| Compound | System | Theory | Remark | Result |
|---|---|---|---|---|
| (3NH2 + NH3)/AlN(0001) with one adsorbate on each top-layer Al | Al atom (bonded to 3 C, and to N of the surface) of intact adsorbed AlMe3, areal coverage of 1.00 per square nanometer | r2SCAN ΔSCF on r2SCAN+rVV10 geometries | not checked against measurements; the slab has an unscreened polarization field | binding-energy shift ΔE_B of the Al 2p3/2 level relative to Al with 3 C neighbors in gaseous Me3Al -3.06 eV; initial-state part of the Al 2p3/2 shift (relative to Al bonded to 3 C in gaseous AlMe3) -1.67 eV; final-state (screening) part of the Al 2p3/2 shift (relative to Al bonded to 3 C in gaseous AlMe3) -1.39 eV |
| amorphous Al2O3 with 7.2 OH per nm² | Al atom (bonded to H and 2 C, and to O of the surface) of intact adsorbed AlHMe2, coverage 0.90 per nm² | HSE06 ΔSCF on r2SCAN+rVV10 geometries | its lab check passed, but had no case like this; one small patch, and a learned potential made the glass; the surface is metastable, as it has a lower form; a bond of the surface opens | ΔE_B(Al 2p3/2) relative to the substrate line -1.53 eV |